Rb6Co3Cl14 (P1)
functional: r2SCAN+U+rVV10 shifted to the HSE06 gap
refractive index at long wavelengths: 1.75
electronic permittivity: 3.05
refractive index at 589 nm: 1.89
birefringence at long wavelengths: 0.048
birefringence at 589 nm: 0.099
onset of direct absorption at 1 per μm: 1.59 eV

FrNpF$_6$ (R-3, No. 148)
functional: r2SCAN shifted to the HSE06 gap
refractive index at long wavelengths: 1.55
electronic permittivity: 2.39
refractive index at 589 nm: 1.56
birefringence at long wavelengths: 0.017
birefringence at 589 nm: 0.017
Abbe number: 58

Zr2AtCl5 (Amm2)
functional: r2SCAN shifted to the HSE06 gap with spin–orbit coupling
refractive index at long wavelengths: 2.97
refractive index at 589 nm: 1.73

Rb$_2$Fe$_2$Cl$_7$ (C2/m, No. 12)
functional: r2SCAN+U+rVV10 shifted to the HSE06 gap
refractive index at long wavelengths: 1.99
electronic permittivity: 4.14
refractive index at 589 nm: 1.30
birefringence at long wavelengths: 0.922
birefringence at 589 nm: 1.337
onset of direct absorption at 1 per μm: 1.25 eV

CoRhF$_6$ (P-1, No. 2)
functional: r2SCAN+U shifted to the HSE06 gap
refractive index at long wavelengths: 2.25
electronic permittivity: 5.17
refractive index at 589 nm: 1.72
birefringence at long wavelengths: 0.793
birefringence at 589 nm: 0.991
onset of direct absorption at 1 per μm: 1.10 eV